DFT results

With r²SCAN+rVV10, we obtain for ordered SnTe0.8Se0.2 (I4/mmm, tetragonal) a nearest neighbours (Sn–Se) of 2.99 Å and a nearest neighbours (Sn–Te) of 3.12 Å.

Calculations on Co2PdP (Cmcm) with r2SCAN meta-GGA yield a nearest neighbours (Co–P) of 2.22 Å and a nearest neighbours (Pd–P) of 2.37 Å.

Calculations on NH4V(NH3)O(PO4) (P2_1, monoclinic) with r²SCAN+U+rVV10 yield a nearest neighbours (N–H) of 1.02 Å, a nearest neighbours (P–O) of 1.52 Å and a nearest neighbours (V–O) of 1.60 Å.

With r2SCAN meta-GGA, we obtain for CaCu5Al7 intermetallic (Imm2, orthorhombic) a nearest neighbours (Cu–Al) of 2.50 Å, a nearest neighbours (Cu–Cu) of 2.53 Å, a nearest neighbours (Al–Al) of 2.63 Å and a nearest neighbours (Ca–Al) of 2.98 Å.